Crystal	Theory	Remark	Result
a single Ir adatom on W(110) under 1.5% of biaxial compression	transition-state theory on PBEsol with r²SCAN+rVV10's prefactor	not checked against measurements	rate per path of hopping in the easiest direction (25 °C) 0.00020 s⁻¹; rate per path of hopping in the easiest direction (100 °C) 0.29 s⁻¹; rate per path of hopping in the easiest direction (250 °C) 1200 s⁻¹; rate per path of hopping in the easiest direction (400 °C) 120000 s⁻¹
adsorbed Cu monomer on a pseudomorphic Pt double layer on Ir(111)	transition-state theory on r²SCAN+rVV10	not checked against measurements; the added element's arrangement is assumed	rate per path of hopping in the easiest direction (25 °C) 4e+09 s⁻¹; rate per path of hopping in the easiest direction (100 °C) 1.5e+10 s⁻¹; rate per path of hopping in the easiest direction (250 °C) 6.3e+10 s⁻¹
isolated Co adatom on Ru(0001) with 0.25 ML of Co substituted into the surface layer	transition-state theory on r²SCAN+rVV10 with PBEsol's prefactor	not checked against measurements; the added element's arrangement is assumed	rate per path of hopping in the easiest direction (25 °C) 3.9e+07 s⁻¹; rate per path of hopping in the easiest direction (100 °C) 3.8e+08 s⁻¹; rate per path of hopping in the easiest direction (250 °C) 5e+09 s⁻¹; rate per path of hopping in the easiest direction (400 °C) 2.1e+10 s⁻¹
lone Na ad-atom on Cu(100)	transition-state theory on r²SCAN+rVV10	this method missed its lab check on barriers; only a scale, as the barrier is under 3 kT	rate per path of hopping in the easiest direction (25 °C) 9.7e+10 s⁻¹; rate per path of hopping in the easiest direction (100 °C) 1.8e+11 s⁻¹; rate per path of hopping in the easiest direction (250 °C) 3.5e+11 s⁻¹; rate per path of hopping in the easiest direction (400 °C) 5e+11 s⁻¹
isolated Cu adatom on Mo(110) with 0.25 ML of Cu substituted into the surface layer	transition-state theory on RPBE with r²SCAN+rVV10's prefactor	not checked against measurements; the added element's arrangement is assumed	rate per path of hopping in the easiest direction (25 °C) 2.8e+06 s⁻¹; rate per path of hopping in the easiest direction (100 °C) 4.4e+07 s⁻¹; rate per path of hopping in the easiest direction (250 °C) 1e+09 s⁻¹; rate per path of hopping in the easiest direction (400 °C) 6e+09 s⁻¹
isolated Mo adatom on Co(0001) with 25% Sn in the top layer	transition-state theory on r²SCAN+rVV10 with RPBE's prefactor	not checked against measurements; the adatom is metastable, as it's lower once it enters or rearranges the surface; the added element's arrangement is assumed	rate per path of hopping in the easiest direction (25 °C) 0.0012 s⁻¹; rate per path of hopping in the easiest direction (100 °C) 1.4 s⁻¹; rate per path of hopping in the easiest direction (250 °C) 4400 s⁻¹; rate per path of hopping in the easiest direction (400 °C) 380000 s⁻¹
a single Co adatom on Ta(110)	transition-state theory on r²SCAN+rVV10	this method missed its lab check on barriers; functionals disagree on its spin	rate per path of hopping in the easiest direction (25 °C) 25000 s⁻¹; rate per path of hopping in the easiest direction (100 °C) 1e+06 s⁻¹; rate per path of hopping in the easiest direction (250 °C) 6.8e+07 s⁻¹; rate per path of hopping in the easiest direction (400 °C) 7e+08 s⁻¹
single Pb adatom on a MoS₂ monolayer	transition-state theory on PBEsol	the same calculation in r2SCAN+rVV10 missed its lab check on barriers; the prefactor is assumed, and may be tenfold off	rate per path of hopping in the easiest direction (25 °C) 2.4e+11 s⁻¹